Calculated properties

We ran TM on magnesium aluminum sulfide (MgAl2S4) (I-42m) and found that its formation energy from the elements is -1.22 eV atom⁻¹.